dissociative attachment process e + WFCl5 → F + WCl5⁻ in the gas phase
functional: r²SCAN-D4//ωB97X-D3(BJ)
remark: not checked against measurements
thermochemical onset at 0 K: 1.03 eV

dissociative (e,2e) reaction of gas-phase AlO(OH) leading to neutral Al(OH) and the O⁺ ion
functional: B2GP-PLYP-D3(BJ)//ωB97X-D3(BJ)
remark: not checked against measurements
thermochemical onset at 0 K: 18.04 eV

the gas-phase dissociative ionization e⁻ + TaO(NH2) → TaO + NH2⁺ + 2 e⁻
functional: PBE0-D3(BJ)//ωB97X-D3(BJ)
remark: not checked against measurements
thermochemical onset at 0 K: 15.22 eV

dissociative attachment process e + CH3CHF2 → H + CH3CF2⁻ in the gas phase, parent molecule: 1,1-difluoroethane
functional: PBE0-D3(BJ)//ωB97X-D3(BJ)
remark: not checked against measurements
thermochemical onset at 0 K: 3.60 eV

the gas-phase dissociative ionization e⁻ + Pt(CO)2(OH2) → Pt(CO)(OH2)⁺ + CO + 2 e⁻
functional: ωB97M-V//ωB97X-D3(BJ)
remark: not checked against measurements
thermochemical onset at 0 K: 8.69 eV

gas-phase ion-pair formation e⁻ + PMe2(OtBu) → PMe(OtBu)⁺ + CH3⁻ + e⁻
functional: r²SCAN-D4//ωB97X-D3(BJ)
remark: not checked against measurements
thermochemical onset at 0 K: 9.72 eV

gas-phase dissociative ionization e⁻ + MnCpF → MnF + Cp⁺ + 2 e⁻
functional: PBE0-D3(BJ)//ωB97X-D3(BJ)
remark: not checked against measurements
thermochemical onset at 0 K: 11.42 eV

electron-impact ion-pair formation from gas-phase MoO2(OH) giving MoO(OH)⁺ and O⁻
functional: B2GP-PLYP-D3(BJ)//ωB97X-D3(BJ)
remark: not checked against measurements
thermochemical onset at 0 K: 13.00 eV

reaction CF3OCH3(g) + e⁻ → CF3O(g) + CH3⁺(g) + 2e⁻, parent molecule: methyl trifluoromethyl ether
functional: CCSD(T)//ωB97X-D3(BJ)
thermochemical onset at 0 K: 13.93 eV

the gas-phase ion-pair formation e⁻ + MoOCl(NMe2) → MoCl(NMe2)⁺ + O⁻ + e⁻
functional: B2GP-PLYP-D3(BJ)//ωB97X-D3(BJ)
remark: not checked against measurements; a ground state's spin is unsure
thermochemical onset at 0 K: 12.24 eV

gas-phase ion-pair formation e⁻ + CrO2HEt → CrO2Et⁺ + H⁻ + e⁻
functional: CCSD(T)//ωB97X-D3(BJ)
remark: not checked against measurements; some of this molecule's thresholds have a large triples correction
thermochemical onset at 0 K: 10.49 eV

the gas-phase dissociative electron attachment e⁻ + SeH(NMe2) → Se(NMe2)⁻ + H
functional: ωB97M-V//ωB97X-D3(BJ)
remark: not checked against measurements
thermochemical onset at 0 K: 1.31 eV